rhombohedral ordered In0.5Ga0.5As0.5Sb0.5 (space group R3m), uniaxial strain ε = +1% along [0001] by DFT (PBEsol) → average volume per atom 28.7 Å3/atom
Na3YBr6 (space group Fm-3m), at 4 GPa by PBE0@PBE → calculated energy band gap 4.95 eV
hexagonal TaMo3As4 (space group P-6m2), uniaxial strain ε = +2% along [0001] by PW91 → D(E) averaged from about 0.2 eV below to about 0.2 eV above E_F 0.400 states/eV per atom
hexagonal ordered W0.5Mo0.5SeTe (space group P-6m2) by optB88-vdW → calculated smallest direct gap 0.268 eV
tetragonal ThRu2Ga2 (space group I4/mmm) by DFT (PBEsol) → calculated energy band gap 0.00 eV
Fe2Co2PtNi (space group P4mm), +3.6% biaxial strain in the (001) plane, other dimensions held by DFT (PBEsol) → calculated energy band gap 0.00 eV
InGaPAs (space group I212121), -1% uniaxial strain along [010] by DFT (PBE) (remark: doubtful: the gap is so narrow that the bands may be inverted) → m_e* 0.02 m_e
CsCl-type RbBr (space group Pm-3m) by GW (G₀W₀@PBE) → calculated smallest direct gap 6.477 eV [expt.: RbBr (rocksalt, Fm-3m): band gap = 7.4 eV]
ferroelectric orthorhombic ZrO2, +2% biaxial (100) strain at constant perpendicular cell length by DFT (PBEsol) (remark: doubtful) → m_e* 1.67 m_e
rhombohedral Li4AgCuP2 (space group R3m) by DFT (PBEsol) (remark: doubtful: it includes the strain energy of another functional's geometry) → heat of formation -0.48 eV per atom
orthorhombic ordered Ga0.5Al0.5P0.5Sb0.5 (space group Pmm2) by DFT (PBE) (remark: without LO-TO splitting) → highest phonon wavenumber at q = 0 (without LO–TO splitting) 380 cm⁻¹
hexagonal NbMoTe4 (space group P-6m2) by rev-vdW-DF2 → a 3.604 angstrom, c 13.80 angstrom, volumetric mass density 7.481 g/cm³, average distance from each atom to its closest neighbor 2.768 angstrom, shortest Nb–neighbor distance in the first coordination shell 2.792 angstrom, largest Nb–ligand distance in the first coordination shell 2.792 angstrom
monoclinic Ca2FeSbO6 (space group P21/m) by DFT (PBE) (remark: not the ground state) → net magnetization 0.47 μB/atom
monoclinic InB5AsSb5 (space group Cm) by PET-OMAD-S (machine-learned potential) → bulk modulus B_0 88 GPa
trigonal ordered Zr0.5Ti0.5SSe (space group P3m1), -2% isotropic strain within the (0001) plane by optB88-vdW → calculated energy band gap 0.00 eV
TiCo3O6 (space group R3) by DFT (PBE) (remark: doubtful: the gap is so narrow that the bands may be inverted) → directionally averaged hole effective mass (harmonic mean) 3.768 m_e